First-principles data

When PbS (cubic, Fm-3m) is measured, the density is 7.6 g/cm³ (298 K). When PbS (space group P63/mmc) (started as wurtzite) is calculated with r²SCAN+rVV10, the density is 6.213 g/cm³, the mean distance to the nearest neighbour is 2.871 Å, the lattice constant a is 4.973 Å, the lattice constant c is 5.972 Å and the shortest distance from Pb to another atom is 2.871 Å.
When InBN2 (space group P-6m2, No. 187) is calculated with PET-OMAD-S (machine-learned potential), the formation energy is 0.92 eV per atom.